Calculations on the aqueous conversion of [Zn(C3H4N2)2(H2O)4]²⁺ (octahedral, singlet, ligand bound by 2 ring N, protonated at ring N ×2) to [Zn(C3H4N2)2(H2O)3]²⁺ (trigonal bipyramidal, singlet, ligand bound by 2 ring N, protonated at ring N ×2) (balanced by liquid water; ligand, in any protonation state: pyrazole) with LC-ωPBE-D3(BJ)/SMD//B3LYP-D4 with no outer waters (remark: not checked against measurements) yield a standard ΔG at 25 °C of -3.3 kJ mol⁻¹. With PBE0-D3(BJ)/SMD//B3LYP-D4 with no outer waters, we obtain for the aqueous conversion of [In(C2H3N)(H2O)5]³⁺ (octahedral, singlet, ligand bound by 1 N) to [In(C2H3N)(H2O)6]³⁺ (pentagonal bipyramidal, singlet, ligand bound by 1 N) (balanced by liquid water; ligand, in any protonation state: acetonitrile) (remark: not checked against measurements) a standard ΔG at 25 °C of 24.8 kJ mol⁻¹.